{"formula": "4H-SiC", "case": "niobium replacing silicon (site 1 of 2), sublattice concentration 1/16", "xc": "r2SCAN+rVV10", "total spin magnetic moment of the cell [μ_B]": 1, "maximum site-projected spin moment [μ_B]": 0.437}
{"formula": "Na4MgSi2Se6", "sg": "C2, no. 5", "case": "indium replacing silicon, sublattice concentration 1/4", "xc": "mBJ", "total spin magnetic moment of the cell [μ_B]": 1, "maximum site-projected spin moment [μ_B]": 0.112}